DFT results

## baddeleyite-type HfO2, F(O) defect, 3-fold Hf-coordinated O site, mean distance 2.08 Å, total magnetic moment 1 μB for q = 0 and 0 μB for q = -1
HISS results
remark: a lower electronic state was found; such values missed their lab check
E_abs for electron photoemission to the conduction band from q = -1 (vertical): 1.04 eV

## monoclinic ZrO2, Ge(Zr) defect, M_tot = 1 μ_B at q = +1, M_tot = 0 μ_B at q = 0
DFT (r2SCAN) results
remark: the host also self-traps holes; such energies were too low in their lab check
vertical photoionisation energy for hole release from charge state +1: 1.00 eV

## 4H-SiC, Ag(i) defect, M_tot = 0 μ_B at q = +1, M_tot = 1 μ_B at q = 0
DD-r2SCAN results
remark: one charge is never the lowest (negative U); such values missed their lab check
E_abs for electron photoemission to the conduction band from q = 0 (vertical): 1.91 eV
vertical PL energy, valence band hole captured by the defect at q = 0: 1.59 eV

## quartz (SiO2) in #154, Fe(i) defect, total magnetization (μB): 3 for q = -1, 2 for q = -2, metastable minimum for q = -1
hybrid DFT (HSE06) results
remark: such energies were too low in their lab check
E_abs for electron photoemission to the conduction band from q = -2 (vertical): 2.57 eV
vertical PL energy, valence band hole captured by the defect at q = -2: 5.25 eV